compound, method, remark, thermochemical threshold energy at 0 K [eV]
the gas-phase ion-pair formation e⁻ + RuCl2(NH2) → RuCl(NH2)⁺ + Cl⁻ + e⁻, ωB97M-V//ωB97X-D3(BJ), not checked against measurements, 8.01